Simulation summary

[GGA-PBEsol] In3P2Sb in I-4m2: formation energy per atom = -0.12 eV/atom
[PET-OMAD-S (machine-learned potential)] tantalum titanium silicide (TaTiSi) in P3m1: formation energy per atom = -0.16 eV/atom